r²SCAN gives Hf3ZrO8 (P-1) a temperature derivative of the valence band maximum energy at 300 K without thermal expansion of 0.35 meV/K, a shift of the valence band top due to zero-point vibrations in a fixed cell of 263 meV and a VB edge energy shift ΔEv at 300 K excluding lattice expansion of 319 meV. r²SCAN gives orthorhombic AIS a temperature derivative of the valence band maximum energy at 300 K without thermal expansion of 0.04 meV/K, a shift of the valence band top due to zero-point vibrations in a fixed cell of 40 meV and a VB edge energy shift ΔEv at 300 K excluding lattice expansion of 38 meV. r²SCAN predicts that SrCaSb (I4/mmm) has a temperature coefficient of the conduction band edge at 300 K (fixed lattice) of -0.05 meV/K, a CBM ZPR (fixed lattice) of -14 meV and a fixed-lattice ΔE_CBM(300 K) of -25 meV. r²SCAN gives Mg2Si (Fm-3m) a temperature derivative of the valence band maximum energy at 300 K without thermal expansion of 0.04 meV/K, a shift of the valence band top due to zero-point vibrations in a fixed cell of 16 meV and a VB edge energy shift ΔEv at 300 K excluding lattice expansion of 23 meV.